First-principles data

Q: What does PBEsol+D3 give for AgAuS2 [C2/m] (remark: doubtful: it includes the strain energy of another functional's geometry)?
A: The formation energy is -0.12 eV/atom.

Task: estimate the r2SCAN result for Sn6SiO8 [F-43m].
Answer: computed band gap 1.75 eV